r2SCAN run on Sr5Ag2In (space group No. 69), Na-on-Sr substitution (9-fold site), substitution level 1/20 finished: substitution energy = 0.47 eV
HSE06 run on Cu2AlTeSe2 (space group No. 8), P-on-Te substitution, substitution level 1/6 (remark: doubtful: it includes the strain energy of another functional's geometry) finished: substitution energy = 1.24 eV